Computed values

| Crystal | Symmetry | Case | Theory | Remark | Change in rigid work of separation per F atom relative to the pure crystal [eV] | Maximum traction under rigid separation [GPa] | Relative change in cohesive strength (peak traction) vs. the pure crystal [%] |
|---|---|---|---|---|---|---|---|
| cobalt disilicide | Fm-3m | cleavage along a (111) plane doped with F at Si sites, fluorite-type structure, 2.05 F per nm² (1 per 4 primitive surface cells), charge-neutral cell, cleaved between atomic planes 1.53 Å apart, Si-terminated on both sides | r2SCAN | not checked against measurements | -1.79 | 25.6 | -16.8 |